DFT results

Crystal  Space group  Functional  ΔE_f [eV atom⁻¹]
TiWO5  C2/c  HSE06 hybrid DFT  -2.49
Dy6TmS8  Fm-3m  r2SCAN meta-GGA  -2.35